Calculated properties

Q: What does PBEsol give for the (100) face of Ba2InO3F (P4/nmm) (10.4 Å thin film)?
A: The ionization energy is 4.15 eV.

Q: What does rVV10 give for a sheet of Hf2SnS5Se (Cm) (2 layers) (remark: doubtful)?
A: The ionization energy is 6.40 eV.

Q: What does HSE06 give for a neutral hafnium monovacancy (next to 2 S and 4 Se) in a sheet of HfSSe (36-site supercell)?
A: The ionization energy is 6.59 eV.

Q: What does r2SCAN give for the (11-20) face of SrMgIrO6 (P312) (10.4 Å thin film)?
A: The ionization energy is 5.36 eV.

Q: What does r2SCAN give for the (010) face of Mn2HfWO8 (Cmmm) (10.5 Å thin film) (remark: not the ground state)?
A: The ionization energy is 6.21 eV.

Task: estimate the LDA result for the (11-20) face of SrZnSi (P63/mmc) (8.5 Å thin film).
Answer: ionization energy 3.73 eV

Q: What does MS1 give for a 2D slab of ordered InTe0.25Se0.375S0.375 (Cm) (number of layers: 2) (remark: doubtful)?
A: The ionization energy is 5.35 eV.

Task: estimate the LDA result for the (010) face of beta-SrHN (5.8 Å thin film).
Answer: ionization energy 2.35 eV

Q: What does r2SCAN+D3(BJ) give for the (11-20) face of Cd2In2O5 (R3m) (7.1 Å thin film)?
A: The ionization energy is 5.88 eV.

Task: estimate the PBEsol+D3 result for the (11-20) surface of Hg3ZnTe4 (R3m) (11.3 Å film).
Answer: ionization energy 4.94 eV

Task: estimate the HSE06 result for the (100) face of NbSe4 (P4/mcc) (5.9 Å thin film).
Answer: ionization energy 4.63 eV

Task: estimate the HISS result for the (010) face of ordered ZnSe0.5Te0.5 (Cm) (10.4 Å thin film).
Answer: ionization energy 6.25 eV